Computed values

Formula	Symmetry	Functional	Result
RbSr2As5	Cmc21	r²SCAN+rVV10	modulus of rigidity 21 GPa; Young's modulus E 54 GPa
ScZnIn₂	P4/mmm, tetragonal	r²SCAN+rVV10	average volume per atom 20.0 Å3/atom
Fe3Co4Si	I4/mmm	r²SCAN	average energy of a set of vacancies 1.50 eV
leiteite (ZnAs₂O₄)	-	HSE06	calculated minimum vertical gap between the valence and conduction bands 5.00 eV